Calculated properties

[r2SCAN+rVV10 on rescaled r2SCAN geometries] Mo3Si [Pm-3n], interstitial He, under 1 bar of He, if no compound forms (remark: not checked against measurements): log10 of the solubility in He atoms per host atom (100 °C) = -82.8, log10 of the solubility in He atoms per host atom (400 °C) = -48.7, log10 of the solubility in He atoms per host atom (800 °C) = -32.8